Computed values

Ga1 Nb1 Ru1 in P6_3/mmc by DFT (r2SCAN) => width of the photon-energy range with hyperbolic dispersion 0.00 eV, mean ε2 over 800–2500 nm (interband only, no Drude term) 42
Sc3S2 in R-3m by DFT (r2SCAN) => width of the photon-energy range with hyperbolic dispersion 0.00 eV, mean ε2 over 800–2500 nm (interband only, no Drude term) 32
Mg5Pd in P4/mmm by DFT (r2SCAN) => width of the photon-energy range with hyperbolic dispersion 0.00 eV, mean ε2 over 800–2500 nm (interband only, no Drude term) 53
P1 Se1 Sn4 Te2 in P2/m by r²SCAN+rVV10 => width of the photon-energy range with hyperbolic dispersion 0.00 eV, mean ε2 over 800–2500 nm (interband only, no Drude term) 23
Ti4GeSbN2 in P-6m2 by DFT (r2SCAN) => width of the photon-energy range with hyperbolic dispersion 0.00 eV, mean ε2 over 800–2500 nm (interband only, no Drude term) 36
Bi4 Pt1 in C2/c by r²SCAN+rVV10 => width of the photon-energy range with hyperbolic dispersion 0.00 eV, mean ε2 over 800–2500 nm (interband only, no Drude term) 42
LiAcMgPt2 in I-4m2 by DFT (r2SCAN) => width of the photon-energy range with hyperbolic dispersion 0.00 eV, mean ε2 over 800–2500 nm (interband only, no Drude term) 35
Hf1 Sc2 Zn8 in C2/m by DFT (r2SCAN) => width of the photon-energy range with hyperbolic dispersion 0.00 eV, mean ε2 over 800–2500 nm (interband only, no Drude term) 41
ordered SrPd2Sb1.5P0.5 in P-4m2 by DFT (r2SCAN) => width of the photon-energy range with hyperbolic dispersion 0.00 eV, mean ε2 over 800–2500 nm (interband only, no Drude term) 38
As4 P2 Pd6 Sr3 in Immm by DFT (r2SCAN) => width of the photon-energy range with hyperbolic dispersion 0.00 eV, mean ε2 over 800–2500 nm (interband only, no Drude term) 24
Cu6 In6 La1 in Immm by DFT (r2SCAN) => width of the photon-energy range with hyperbolic dispersion 0.00 eV, mean ε2 over 800–2500 nm (interband only, no Drude term) 39
Rh2 Sn1 in Pnma by DFT (r2SCAN) => width of the photon-energy range with hyperbolic dispersion 0.00 eV, mean ε2 over 800–2500 nm (interband only, no Drude term) 46